First-principles data

Task: estimate the rev-vdW-DF2 result for the band of the bend of CH bonded to two C and Pt (the 2nd highest in wavenumber of 7 such; one mode per cell) at the reacting site after the step Pt(MeCp)Me3 → Pt(MeCp)Me2* + Me* on Ru(0001) with a (2×2) O adlayer at quarter-monolayer coverage in hcp hollows (A_cell = 1.0 nm²) (remark: not checked against measurements; the product may have lower forms).
Answer: infrared intensity (per cell, field normal to the surface) 0.0 km/mol